DFT results

r2SCAN molecular dynamics run on adsorbate-free Co(0001), recoil ejection of Co from the surface, kick 50° from the outward normal at a random open azimuth to the Co atom, which has 9 Co-Co bonds to the surface and is outermost, 0.63 nm² cell at 0 K, one trajectory after a recoil of 8.514 eV finished: largest force drawing Co back toward the surface = 1.98 eV/Å, outward normal displacement of Co at peak force = 2.24 Å, outgoing angle θ_out measured from the normal as the Co gets clear of the surface = 69 deg, kinetic energy of Co parallel to the surface at the moment of escape = 1.29 eV, slab KE as Co clears the surface = 0.62 eV, maximum atomic displacement in the slab as the Co atom clears the surface = 0.31 Å